Simulation summary

Crystal & Symmetry & Case & Method & Nearest-neighbor O-Ga distance (charge state 0) [angstrom] \\
\hline
zinc-blende GaSb & F-43m & O interstitial defect & hybrid DFT (HSE06) & 1.82 \\